Calculations on Ga<sub>3</sub>Al<sub>2</sub>As<sub>4</sub>Sb (space group R3m) with GFN1-xTB (tight binding) yield a volume per atom of 23.9 A^3/atom.